Calculated properties

- a-InGaZnO4 terminated by OH at an areal density of 6.9 nm⁻², band of the O-H stretch of hydrogen-bonded OH bonded to Ga and In (one mode per cell) at the reacting site after the step O-SiH3* + H2O → O-SiH2(OH)* + H2 (earlier: SiH3(NiPr2) binds at O-H and loses NiPr2 as HNiPr2), 1.2 nm² cell: rev-vdW-DF2 (remark: such values missed their lab check in r2SCAN+rVV10; one small patch, and a learned potential made the glass; the product may have lower forms) harmonic wavenumber 3061 cm-1
- gaseous CoCl2(OMe2), name: dichloro(dimethyl ether)cobalt: G0W0@ωB97X-D3(BJ)//ωB97X-D3(BJ) (remark: not checked against measurements) binding energy of occupied level 13 (counted from the highest, with levels of like energy grouped) 12.1 eV, binding energy of occupied level 14 (counted from the highest, with levels of like energy grouped) 12.2 eV, binding energy of occupied level 15 (counted from the highest, with levels of like energy grouped) 13.0 eV, binding energy of occupied level 16 (counted from the highest, with levels of like energy grouped) 13.1 eV, binding energy of occupied level 17 (counted from the highest, with levels of like energy grouped) 13.5 eV, binding energy of occupied level 18 (counted from the highest, with levels of like energy grouped) 14.4 eV
- clean α-Al2O3(0001) slab, S atom (in F3S; bonded to 3 F, and to O of the surface) of reacted SF4 (split into F3S (on O) and F (on Al)), coverage 0.73 per nm²: r²SCAN ΔSCF on r²SCAN+rVV10 geometries (remark: its lab check passed, but had no case like this; other products may be lower; less sure, as electrons probably drifted into a level that the hole pulls down; functionals disagree widely) core-level S 2p3/2 binding energy (from the vacuum level of the adsorbate-free surface, calibrated to one measured line) 174.97 eV
- bare m-ZrO2(-111) surface, O atom (in C3H7O; bonded to C, and to Zr of the surface) of reacted Ti(OiPr)4 (split into C9H21O3Ti (on O and Zr) and C3H7O (on Zr)), coverage 0.56 per nm²: PBEsol ΔSCF on r²SCAN+rVV10 geometries (remark: its lab check passed, but had no case like this; other products may be lower) core-level O 1s binding energy (from the vacuum level of the adsorbate-free surface, calibrated to one measured line) 535.41 eV, core-level O 1s binding-energy shift (relative to the substrate's own line) 0.07 eV
- silicon, copper at an interstitial site (Cu_i), neutral, 1 unpaired electron, 1e20 defects/cm³: r²SCAN + T-matrix and Boltzmann transport (remark: this method missed its lab check; leaves out scattering by the defect's spin or reorientation; sensitive to a small gap between the defect's levels) lattice thermal conductivity at 300 K (with only the defect's force-constant change, as if it had no mass) 116 W/(m K)
- bare Nb(110), ordered monolayer of the thiol C6H6S (R-SH → RS* + ½ H2, R = phenyl), 3.72 molecules per nm², 2 per cell: r²SCAN+rVV10 on rev-vdW-DF2 geometries (remark: not checked against measurements; a ring has leant over, and binds through its carbons) reaction energy per molecule (from the uncoated surface and the gas, negative if favourable) -3.69 eV
- Si dangling bond (backed by three Si) with added CH3 near the interface of SiO2 on Si0.75Ge0.25(001) strained to Si, 0.8 Å into the Si0.75Ge0.25 from interface 2: r2SCAN meta-GGA (remark: one site in one model; shallow levels aren't counted; a lower structure may be missing; its depth differs with its charge) stable charge across the gap of Si0.75Ge0.25 0.00 e
- aluminum nitride, scandium–oxygen defect pair (ScAl–ON), in its lowest form at each charge: HSE06 hybrid DFT (remark: not checked against measurements) relaxation volume (charge -1, Fermi level at the valence band top) 12.4 Å³, relaxation volume (charge -1, Fermi level at the conduction band bottom) 5.4 Å³, slope of the formation energy with tensile biaxial strain in the (001) plane (charge -1, Fermi level at the valence band top) -297 meV/%, slope of the formation energy with tensile strain under uniaxial stress along [100] (charge -1, Fermi level at the valence band top, minimum over orientations) -113 meV/%, slope of the formation energy with tensile strain under uniaxial stress along [100] (charge -1, Fermi level at the valence band top, maximum over orientations) -101 meV/%